DFT results

- RuAl$_{2}$ in I4/mmm, No. 139: GGA-PBE (remark: without LO-TO splitting) maximum zone-center phonon frequency (no LO-TO splitting) 435 cm^-1